Co₄Pt (I4/m, #87) by r2SCAN -> bulk elastic modulus 206 GPa
Na4WO5 (P-1) by r2SCAN -> bulk elastic modulus 70 GPa